B2 IrAl in Pm-3m, #221 was studied in DFT-r2SCAN, where its rms electron velocity at the Fermi level equals 7.39 10⁵ m/s, its plasma frequency ω_p along a equals 4.38 eV, its plasma frequency along the b axis equals 4.38 eV and its unscreened plasma frequency along c equals 4.38 eV.